{"formula": "Hf2TeSeS2", "case": "sheet, +1% biaxial strain in its plane", "xc": "PBEsol", "ionization energy [eV]": 5.5}
{"formula": "WMoSe4", "case": "sheet, +2.4% biaxial strain in its plane", "xc": "PBEsol", "ionization energy [eV]": 5.4}
{"formula": "As₂S₃", "case": "atomically thin sheet, -1% in-plane uniaxial strain perpendicular to the shortest lattice vector", "xc": "PBEsol+D3", "ionization energy [eV]": 5.5}
{"formula": "ordered W₀.₇₅Mo₀.₂₅Te₂", "case": "atomically thin sheet", "xc": "PBEsol", "ionization energy [eV]": 4.8}